DFT results

With r²SCAN, we obtain for a W-on-Hf substitution in monoclinic HfO2 [P2_1/c] (net magnetization 2 μB (q = -2), 1 μB (q = -3), metastable geometry for q = -2) (remark: one charge is never the lowest (negative U); the same atoms are lower as another defect; such values missed their lab check) a reorganization energy in charge state -2, from the optimized geometry of charge state -3 of 1.15 eV. With r²SCAN, we obtain for interstitial C in β-Si3N4 [P63/m] (net spin 1 μB at charge +1 and 2 μB at charge 0, in a metastable form at charge +1) (remark: a lower electronic state was found; such values missed their lab check) a reorganization energy in charge state 0, from the optimized geometry of charge state +1 of 2.68 eV. With HISS, we obtain for substitutional Zn in diamond cubic Si (total spin moment of 2 μB in the 0 charge state and 1 μB in the -1 charge state) (remark: the spin is unsure; such values missed their lab check) a reorganization energy in charge state 0, from the optimized geometry of charge state -1 of 0.15 eV, a Huang–Rhys factor in charge state 0, starting from the geometry of charge state -1 of 7.4, a ħΩ (charge 0, 0/-1 configuration coordinate) of 20 meV, a reorganization energy in charge state -1, from the optimized geometry of charge state 0 of 0.20 eV, a Huang–Rhys factor in charge state -1, starting from the geometry of charge state 0 of 7.7 and a ħΩ (charge -1, 0/-1 configuration coordinate) of 26 meV. With DD-r2SCAN, we obtain for a vacancy–vacancy defect pair (v_O–v_O) in monoclinic Ga2O3 (on O bonded to 3 Ga at 1.91 Å on average and O bonded to 3 Ga at 1.87 Å on average, magnetization 1 μB per cell at charge +3 and 0 μB per cell at charge +2, not the lowest-energy form at charge +3) (remark: one charge is never the lowest (negative U); the pair isn't bound at some charges; such values missed their lab check) a reorganization energy in charge state +3, from the optimized geometry of charge state +2 of 1.36 eV, a Huang–Rhys factor in charge state +3, starting from the geometry of charge state +2 of 59, a ħΩ (charge +3, +3/+2 configuration coordinate) of 19 meV, a reorganization energy in charge state +2, from the optimized geometry of charge state +3 of 1.70 eV, a Huang–Rhys factor in charge state +2, starting from the geometry of charge state +3 of 58 and a ħΩ (charge +2, +3/+2 configuration coordinate) of 26 meV. With HISS, we obtain for a Co interstitial defect in alpha-Al2O3 [R-3c] (total spin moment of 2 μB in the +1 charge state and 1 μB in the 0 charge state) (remark: one charge is never the lowest (negative U); a lower electronic state was found; such values missed their lab check) a reorganization energy in charge state +1, from the optimized geometry of charge state 0 of 2.75 eV, a Huang–Rhys factor in charge state +1, starting from the geometry of charge state 0 of 73, a ħΩ (charge +1, +1/0 configuration coordinate) of 34 meV, a reorganization energy in charge state 0, from the optimized geometry of charge state +1 of 1.99 eV, a Huang–Rhys factor in charge state 0, starting from the geometry of charge state +1 of 58 and a ħΩ (charge 0, +1/0 configuration coordinate) of 30 meV. Calculations on a Ti interstitial defect in alpha-GaN (total spin moment of 0 μB in the +4 charge state and 1 μB in the +3 charge state) with HISS (remark: an unsure charge correction; such values missed their lab check) yield a reorganization energy in charge state +4, from the optimized geometry of charge state +3 of 0.74 eV, a Huang–Rhys factor in charge state +4, starting from the geometry of charge state +3 of 16, a ħΩ (charge +4, +4/+3 configuration coordinate) of 41 meV, a reorganization energy in charge state +3, from the optimized geometry of charge state +4 of 0.83 eV, a Huang–Rhys factor in charge state +3, starting from the geometry of charge state +4 of 18 and a ħΩ (charge +3, +4/+3 configuration coordinate) of 41 meV. With HISS, we obtain for a Ga-on-Si substitution in α-quartz SiO2 [P3_221] (net magnetization 2 μB (q = +1), 1 μB (q = 0), metastable geometry for q = 0) (remark: from an extrapolated curve; such values missed their lab check) a reorganization energy in charge state +1, from the optimized geometry of charge state 0 of 1.35 eV and a Huang–Rhys factor in charge state +1, starting from the geometry of charge state 0 of 30. With HSE, we obtain for an Au interstitial defect in 4H-SiC [P6_3mc] (net magnetization 1 μB (q = 0), 0 μB (q = -1), metastable geometry for q = 0) (remark: one charge is never the lowest (negative U); such values missed their lab check) a reorganization energy in charge state 0, from the optimized geometry of charge state -1 of 0.45 eV, a Huang–Rhys factor in charge state 0, starting from the geometry of charge state -1 of 11, a ħΩ (charge 0, 0/-1 configuration coordinate) of 35 meV, a reorganization energy in charge state -1, from the optimized geometry of charge state 0 of 0.43 eV, a Huang–Rhys factor in charge state -1, starting from the geometry of charge state 0 of 9.9 and a ħΩ (charge -1, 0/-1 configuration coordinate) of 38 meV.